First-principles data

Q: What does PBEsol give for an ultrathin sheet of Bi3Se4?
A: The density of states within about 0.2 eV of the Fermi level is 0.338 states/eV per atom.

Task: estimate the PBEsol result for VBC (P-6m2).
Answer: density of states within about 0.2 eV of the Fermi level 0.659 states/eV per atom and mean Fermi velocity 4.269 10⁵ m/s

Q: What does MS2 give for Ta (Im-3m)?
A: The density of states within about 0.2 eV of the Fermi level is 1.332 states/eV per atom and the mean Fermi velocity is 5.985 10⁵ m/s.

Q: What does r2SCAN give for NbAl2 (I4/mmm)?
A: The density of states within about 0.2 eV of the Fermi level is 0.618 states/eV per atom and the mean Fermi velocity is 5.058 10⁵ m/s.